Calculated properties

Calculations on CuMgInTe3 in Cm with r2SCAN+rVV10 yield a square root of the a-axis mean-square displacement of Cu at 298 K of 0.150 Å, a √⟨u_b²⟩ of Cu at 298 K of 0.139 Å, an rms vibrational amplitude of copper in the c direction at 298 K of 0.152 Å, a square root of the a-axis mean-square displacement of Mg at 298 K of 0.133 Å, a √⟨u_b²⟩ of Mg at 298 K of 0.142 Å and an rms vibrational amplitude of magnesium in the c direction at 298 K of 0.137 Å. Calculations on La2MnO2Se2 in P-4m2 with r2SCAN with spin–orbit coupling yield a magnetic anisotropy energy density of -0.048 MJ/m³ and a magnetic anisotropy energy (MAE) of -0.045 meV per magnetic atom.